According to r2SCAN+rVV10, a film of orthorhombic Ni2Si(100) on monoclinic Y2SiO5(20-1) (remark: this method failed a lab check: work of separation) has an interfacial work of separation of 1.16 J/m2.